PBEsol on HSE06 geometries predicts that the V(As) defect in zinc-blende gallium monoarsenide (charge 0, spin 1/2, about Cs symmetry, nucleus: As with 4 Ga at 2.45 to 2.49 Å, 2.49 Å from the atom with the most spin) (remark: this charge is never the stable one) has a CQ(⁷⁵As) of 25.2 MHz and a Voronoi spin population of the atom of 0.047 electrons.